DFT results

formula & space group & case & method & remark & isotropic ⁶⁹Ga hyperfine coupling a [MHz] & axial ⁶⁹Ga hyperfine coupling b (A∥ = a + 2b) [MHz] \\
\hline
wurtzite GaN & P63mc & Sc on Ga's site next to a vacancy of N, charge +2, spin 1/2, about Cs symmetry, nucleus: Ga with 4 N at 1.93 to 2.04 Å, 5.13 Å from the atom with the most spin & DD-PBE0 on HSE06 geometries & rough, as it's sensitive to the k-mesh; the isotropic part lacks core polarization & 19.4 & 1.56 \\
monoclinic Ga$_{2}$O$_{3}$ & - & lithium–lithium complex (Li$_\text{Ga}$–Li$_\text{Ga}$), charge -1, spin 1/2, on the Ga site with 4 O at a mean 1.84 Å and the Ga site with 4 O at a mean 1.84 Å, about C2 symmetry, nucleus: Ga with 4 O at 1.83 to 1.86 Å, 1.84 Å from the atom with the most spin, mean of 2 alike & PBEsol on HSE06 geometries & the isotropic part lacks core polarization & -59.7 & 1.46 \\